At the r²SCAN energies of spin-polarised determinants level, the NV⁻ center in 3C-SiC with Ge at a side site and Sn at a back site under (+2, +0.8, 0)% strain shows a singlet–triplet gap (ES − ET) of 0.16 eV.

According to r²SCAN broken-symmetry total energies, the NV⁻ defect with a pair of cap-site Ge atoms in 0.57% ¹³C diamond strained by (+1%, +1%, 0%) has a singlet–triplet gap (ES − ET) of 0.078 eV.